| formula | symmetry | case | functional | remark | result |
|---|---|---|---|---|---|
| PbSiSe2Te | - | sheet | HSE06 | doubtful: this k-mesh is coarse for a metal | electron work function 6.21 eV |
| NbC2 | P6/mmm | on the lattice of NbB2 | PBE | - | computed bandgap 0.00 eV |
| triclinic Sn₂Cd₂S₃Se | P1, No. 1 | with the lattice vectors of Pb₂Sn₂S₃Se | PBEsol | - | electron effective mass 0.24 m₀ |
| PbZnNCl | P3m1 | +3% biaxial strain in the (0001) plane, other dimensions held | TASK | - | direction-averaged hole mass m_h (harmonic mean) 1.694 m₀ |